At the r2SCAN+rVV10//rev-vdW-DF2 level, (CH3)3CNH2(ads) → CH3C(CH2)(CH3)NH2(ads) + H(ads) on MeCp-covered Rh(111) (1.9 MeCp/nm²) (1.57 nm² cell) (remark: the same calculation in rev-vdW-DF2 missed its lab check on clean surfaces' barriers; any barrier to entering the layer is left out; the slab's lower magnetic state isn't used) shows an ETS relative to the gas-phase reactant of -0.65 eV.
According to r2SCAN+rVV10//rev-vdW-DF2, the reaction Cu(dmap)2* → Cu(dmap)* + dmap* on Al-terminated θ-CuAl2(001) precovered with 21.9 Cu per nm² (1.83 nm² cell, dmap: 1-dimethylamino-2-propoxide) (remark: the same calculation in rev-vdW-DF2 missed its lab check on clean surfaces' barriers; the layer has a lower arrangement that the search missed; the saddle has no imaginary mode on a rigid slab; the layer rearranges into a lower form than its reference; the layer is metastable) has an ETS relative to the gas-phase reactant of -4.55 eV.
According to rev-vdW-DF2, the reaction Mo(PhMe)2* → Mo(cyclo[C(CH2)CHCHCHCHCH])(PhMe)* + H* on Mo(110) precovered with 9.1 CO per nm² (1.75 nm² cell) (remark: this method missed its lab check on clean surfaces' barriers; any barrier to entering the layer is left out) has an ETS relative to the gas-phase reactant of -1.68 eV.
According to rev-vdW-DF2, the reaction SiH3N(CH3)2* → N(CH3)2* + SiH3* on Si-terminated TaSi2(10-12) precovered with 7.9 CH3O per nm² (1.53 nm² cell) (remark: this method missed its lab check on clean surfaces' barriers; the layer has a lower arrangement that the search missed; the surface itself rearranges; counts from the reactant's rearranged layer; the top may be too high, as its layer is in a higher form than the reactant's; the search may have missed a lower arrangement of the layer; may include a further rebuilding of the surface; only an estimate, as no saddle converged) has an ETS relative to the gas-phase reactant of 0.98 eV.
At the rev-vdW-DF2 level, the loss of one H atom from adsorbed CH3OH to the Ru(0001) surface, leaving CH2OH* and H*, at a fluorine precoverage of 11.8 atoms per nm² (1.02 nm² cell) (remark: this method missed its lab check on clean surfaces' barriers; the barrier may be too high, as the path starts above the reactants' lowest state; any barrier to entering the layer is left out) shows an ETS relative to the gas-phase reactant of 0.02 eV.
According to optB88-vdW//rev-vdW-DF2, the reaction AlH3(N(CH3)3)* → AlH3* + N(CH3)3* on Al/Sc-terminated Al3Sc(111) precovered with 2.5 Me-amd per nm² (2.03 nm² cell, Me-amd: N,N'-dimethylacetamidinate) (remark: the same calculation in rev-vdW-DF2 missed its lab check on clean surfaces' barriers; the layer rearranges into a higher form than its reference, and a lower one may exist; only an estimate, as no saddle converged) has an ETS relative to the gas-phase reactant of -0.69 eV.
According to r2SCAN+rVV10//rev-vdW-DF2, the reaction Ni(tmeda)Cl2* → Ni(CH3N(CH2)CH2CH2N(CH3)CH3)Cl2* + H* on Ni/Si-terminated NiSi(111) precovered with 3.9 I per nm² (1.54 nm² cell, tmeda: tetramethylethylenediamine) (remark: the same calculation in rev-vdW-DF2 missed its lab check on clean surfaces' barriers; the barrier may be too high, as the path starts above the reactants' lowest state; the barrier may be too low, as DFT didn't follow the whole path; any barrier to entering the layer is left out; may be bound too weakly, as this method favours another spin) has an ETS relative to the gas-phase reactant of 0.70 eV.
At the optB88-vdW//rev-vdW-DF2 level, the reaction SiH3N(CH3)2* → N(CH3)2* + SiH3* on Si-terminated PtSi(011) (axes b < a < c) precovered with 3.8 CH3 per nm² (1.58 nm² cell) (remark: the same calculation in rev-vdW-DF2 missed its lab check on clean surfaces' barriers; any barrier to entering the layer is left out) shows an ETS relative to the gas-phase reactant of -0.69 eV.